ωB97M-V//ωB97X-D3(BJ) run on gaseous Ni(acac), name: (acetylacetonato)nickel finished: Ni 3d character of the orbital vacated on vertical ionization = 85 %, Ni 4s character of the orbital vacated on vertical ionization = 13 %, RMS radius of the orbital vacated by vertical ionization = 0.9 angstrom